Calculated properties

Task: estimate the r²SCAN result for ZrCo4Sn6 (space group I-42m).
Answer: minimum cobalt–tin bond distance d_min 2.49 Å and minimum zirconium–cobalt bond distance d_min 3.04 Å